Simulation summary

Compound & Case & Functional & Remark & Result \\
\hline
homogeneous gas reaction WOF4 + H2 → WH(OH)F4 (addition route) & - & ωB97X-D3(BJ) & - & activation entropy at 298 K and 1 bar (from separated reactants, singlet path) -109.5 J/(mol K); zero-point contribution to the activation enthalpy (from separated reactants, singlet path) 10.9 kJ/mol \\
gas-phase reaction Ru(dmbd)(CO)2 + Si(NH2)4 → RuH(NHSi(NH2)3)(dmbd)(CO)2 & second reactant: a molecular model of an amino group; surface modeled: silicon nitride; dmbd: 2,3-dimethylbutadiene & ωB97X-D3(BJ) & - & activation entropy at 298 K and 1 bar (from separated reactants, singlet path) -184.4 J/(mol K); zero-point contribution to the activation enthalpy (from separated reactants, singlet path) -7.6 kJ/mol \\
homogeneous gas-phase protolytic reaction between MoO2I2 and CH3OH producing MoO2(CH3O)I and HI & - & ωB97X-D3(BJ) & - & activation entropy at 298 K and 1 bar (from separated reactants, singlet path) -157.9 J/(mol K); zero-point contribution to the activation enthalpy (from separated reactants, singlet path) -12.3 kJ/mol \\
gas-phase abstraction from GeCl4 by atomic hydrogen to form GeCl3 and HCl & - & ωB97X-D3(BJ) & - & activation entropy at 298 K and 1 bar (from separated reactants, doublet path) -76.7 J/(mol K); zero-point contribution to the activation enthalpy (from separated reactants, doublet path) 2.1 kJ/mol \\
homogeneous gas-phase protolytic reaction between GeH4 and HCOOH producing GeH3OCHO and H2 & - & ωB97X-D3(BJ) & - & activation entropy at 298 K and 1 bar (from separated reactants, singlet path) -136.2 J/(mol K); zero-point contribution to the activation enthalpy (from separated reactants, singlet path) -4.5 kJ/mol \\
gas-phase reaction HfCl4 + cyclo[NHSiH2NHSiH2] → Hf(NHSiH2NHSiH2Cl)Cl3 & second reactant: a molecular model of a silazane ring of two Si; surface modeled: silicon nitride & ωB97X-D3(BJ) & a structure keeps a stray imaginary mode & activation entropy at 298 K and 1 bar (from separated reactants, singlet path) -172.3 J/(mol K); zero-point contribution to the activation enthalpy (from separated reactants, singlet path) 7.7 kJ/mol \\
gas-phase abstraction Mo(N(CH3)2)4 + OH → Mo(CH3NCH2)(N(CH3)2)3 + H2O & - & ωB97X-D3(BJ) & spin-contaminated & activation entropy at 298 K and 1 bar (from separated reactants, doublet path) -155.3 J/(mol K); zero-point contribution to the activation enthalpy (from separated reactants, doublet path) 4.2 kJ/mol \\
homogeneous gas reaction WOCl4 + CH3OH → W(CH3O)(OH)Cl4 (addition route) & - & ωB97X-D3(BJ) (ωB97X-V for some structures) & - & activation entropy at 298 K and 1 bar (from separated reactants, singlet path) -165.9 J/(mol K); zero-point contribution to the activation enthalpy (from separated reactants, singlet path) -5.3 kJ/mol \\
gas-phase reaction CH3CH2OH + Si(OCH3)(OSiH3)3 → CH3OH + Si(OSiH3)3(OCH2CH3) & second reactant: a molecular model of a methoxy group; surface modeled: silica & ωB97X-D3(BJ) & - & activation entropy at 298 K and 1 bar (from separated reactants, singlet path) -231.4 J/(mol K); zero-point contribution to the activation enthalpy (from separated reactants, singlet path) 2.2 kJ/mol \\
homogeneous gas reaction MoOCl4 + N2H4 → Mo(NH2NH)(OH)Cl4 (addition route) & - & ωB97X-D3(BJ) & - & activation entropy at 298 K and 1 bar (from separated reactants, singlet path) -185.0 J/(mol K); zero-point contribution to the activation enthalpy (from separated reactants, singlet path) -1.7 kJ/mol \\
the gas-phase ligand exchange In(CH3)3 + SiH3N(CH3)2 → In(N(CH3)2)(CH3)2 + SiH3CH3 & - & ωB97X-D3(BJ) & - & activation entropy at 298 K and 1 bar (from separated reactants, singlet path) -216.7 J/(mol K); zero-point contribution to the activation enthalpy (from separated reactants, singlet path) 10.6 kJ/mol \\
gas-phase reaction Hf(CH3O)3Cp + SiF(OH)(OSiH3)2 → Hf(OSiF(OSiH3)2)(CH3O)3 + CpH & second reactant: a molecular model of a silanol beside a fluoride; surface modeled: silica & ωB97X-D3(BJ) & - & activation entropy at 298 K and 1 bar (from separated reactants, singlet path) -259.0 J/(mol K); zero-point contribution to the activation enthalpy (from separated reactants, singlet path) -4.2 kJ/mol \\
reaction AlF3(g) + SiHCl3(g) → Al(SiCl3)F2(g) + HF(g) & - & ωB97X-D3(BJ) & - & activation entropy at 298 K and 1 bar (from separated reactants, singlet path) -150.5 J/(mol K); zero-point contribution to the activation enthalpy (from separated reactants, singlet path) -1.5 kJ/mol \\
gas-phase oxidative addition Ir(MeCp) + H2O → IrH(MeCp)(OH) & - & ωB97X-D3(BJ) & - & activation entropy at 298 K and 1 bar (from separated reactants, triplet path) -150.1 J/(mol K); zero-point contribution to the activation enthalpy (from separated reactants, triplet path) -2.2 kJ/mol \\
gas-phase reaction HfCl4 + Si(NH2)(OSiH3)3 → Hf(NH2)Cl3 + SiCl(OSiH3)3 & second reactant: a molecular model of an amino group on oxide; surface modeled: silicon oxynitride & ωB97X-D3(BJ) & another of the model's groups binds in the highest saddle, which may lie too low & activation entropy at 298 K and 1 bar (from separated reactants, singlet path) -241.3 J/(mol K); zero-point contribution to the activation enthalpy (from separated reactants, singlet path) 11.3 kJ/mol \\
gas-phase reaction Ru(C2H5)Cp(CO)2 + SiH(NH2)3 → RuHCp(CO)2 + Si(NH2)3(CH2CH3) & second reactant: a molecular model of a hydride on nitride; surface modeled: silicon nitride & ωB97X-D3(BJ) & - & activation entropy at 298 K and 1 bar (from separated reactants, singlet path) -196.1 J/(mol K); zero-point contribution to the activation enthalpy (from separated reactants, singlet path) 1.2 kJ/mol \\
homogeneous gas reaction in which SiH(CH3)3 and AlH3 swap ligands to yield SiH2(CH3)2 and AlH2(CH3) & - & ωB97X-D3(BJ) & - & activation entropy at 298 K and 1 bar (from separated reactants, singlet path) -146.7 J/(mol K); zero-point contribution to the activation enthalpy (from separated reactants, singlet path) 13.2 kJ/mol \\
gas-phase abstraction MoH2Cp2 + CH3 → MoHCp2 + CH4 & - & ωB97X-D3(BJ) & - & activation entropy at 298 K and 1 bar (from separated reactants, doublet path) -113.8 J/(mol K); zero-point contribution to the activation enthalpy (from separated reactants, doublet path) 3.4 kJ/mol \\
homogeneous gas reaction in which WF6 and SiH2Cl2 swap ligands to yield WHF5 and SiHCl2F & - & ωB97X-D3(BJ) & - & activation entropy at 298 K and 1 bar (from separated reactants, singlet path) -162.2 J/(mol K); zero-point contribution to the activation enthalpy (from separated reactants, singlet path) 6.9 kJ/mol \\
gas-phase oxidative-addition pathway from Rh(CH2CHCH2)(CO)2 + HCl to RhH(CH2CHCH2)Cl(CO)2 & - & ωB97X-D3(BJ) & - & activation entropy at 298 K and 1 bar (from separated reactants, singlet path) -144.3 J/(mol K); zero-point contribution to the activation enthalpy (from separated reactants, singlet path) 2.8 kJ/mol \\
homogeneous gas reaction MoO2Cl2 + H2O → MoO(OH)2Cl2 (addition route) & - & ωB97X-D3(BJ) & - & activation entropy at 298 K and 1 bar (from separated reactants, singlet path) -152.1 J/(mol K); zero-point contribution to the activation enthalpy (from separated reactants, singlet path) -0.4 kJ/mol \\
gas-phase oxidative-addition pathway from RhCl(PF3) + CH3CH2I to Rh(C2H5)ClI(PF3) & - & ωB97X-D3(BJ) & - & activation entropy at 298 K and 1 bar (from separated reactants, triplet path) -166.0 J/(mol K); zero-point contribution to the activation enthalpy (from separated reactants, triplet path) -4.3 kJ/mol \\
the gas-phase abstraction BBr3 + CH3 → BBr2 + CH3Br & - & ωB97X-D3(BJ) & - & activation entropy at 298 K and 1 bar (from separated reactants, doublet path) -128.0 J/(mol K); zero-point contribution to the activation enthalpy (from separated reactants, doublet path) 15.2 kJ/mol \\
gas-phase oxidative-addition pathway from Ir(CH2CHCH2)(CO)3 + Si2H6 to Ir(CH2CHCH2)(SiH3)2(CO)3 & - & ωB97X-D3(BJ) & - & activation entropy at 298 K and 1 bar (from separated reactants, singlet path) -164.0 J/(mol K); zero-point contribution to the activation enthalpy (from separated reactants, singlet path) 4.3 kJ/mol \\
gas-phase reaction MoOF4 + HOSiH2OSiH2OH → Mo(OSiH2OSiH2OH)(OH)F4 & path: proton relay through the neighboring OH; second reactant: a molecular model of a pair of neighbouring silanols; surface modeled: silica & ωB97X-D3(BJ) & - & activation entropy at 298 K and 1 bar (from separated reactants, singlet path) -213.6 J/(mol K); zero-point contribution to the activation enthalpy (from separated reactants, singlet path) 2.8 kJ/mol \\
homogeneous gas reaction in which MoOCl4 and SiH(CH3)3 swap ligands to yield MoH(O)Cl3 and SiCl(CH3)3 & - & ωB97X-D3(BJ) & - & activation entropy at 298 K and 1 bar (from separated reactants, singlet path) -169.0 J/(mol K); zero-point contribution to the activation enthalpy (from separated reactants, singlet path) 3.8 kJ/mol \\
the gas-phase protolysis TaBr5 + HCOOH → Ta(HCOO)Br4 + HBr & - & ωB97X-D3(BJ) & - & activation entropy at 298 K and 1 bar (from separated reactants, singlet path) -151.8 J/(mol K); zero-point contribution to the activation enthalpy (from separated reactants, singlet path) -9.1 kJ/mol \\
the gas-phase abstraction RuF5 + H → RuF4 + HF & - & ωB97X-D3(BJ) & - & activation entropy at 298 K and 1 bar (from separated reactants, quintet path) -102.2 J/(mol K); zero-point contribution to the activation enthalpy (from separated reactants, quintet path) 9.0 kJ/mol \\
gas-phase protolysis Pt(MeCp)(CH3)3 + H2O2 → Pt(MeCp)(CH3)2(OOH) + CH4 & - & ωB97X-D3(BJ) & - & activation entropy at 298 K and 1 bar (from separated reactants, singlet path) -176.9 J/(mol K); zero-point contribution to the activation enthalpy (from separated reactants, singlet path) -7.7 kJ/mol \\
gas-phase oxidative addition Rh(acac) + N2H4 → Rh(acac)(NH2)2 & acac: acetylacetonate & ωB97X-D3(BJ) & a ground state's spin is unsure & activation entropy at 298 K and 1 bar (from separated reactants, triplet path) -162.4 J/(mol K); zero-point contribution to the activation enthalpy (from separated reactants, triplet path) -4.1 kJ/mol \\
gas-phase abstraction Cu(acac)2 + H → Cu(CH3C(O)CHC(CH2)O)(acac) + H2 & acac: acetylacetonate & ωB97X-D3(BJ) & - & activation entropy at 298 K and 1 bar (from separated reactants, triplet path) -85.9 J/(mol K); zero-point contribution to the activation enthalpy (from separated reactants, triplet path) -6.5 kJ/mol \\
reaction AlCl3(g) + SiHCl3(g) → Al(SiCl3)Cl2(g) + HCl(g) & - & ωB97X-D3(BJ) & - & activation entropy at 298 K and 1 bar (from separated reactants, singlet path) -154.2 J/(mol K); zero-point contribution to the activation enthalpy (from separated reactants, singlet path) -7.2 kJ/mol \\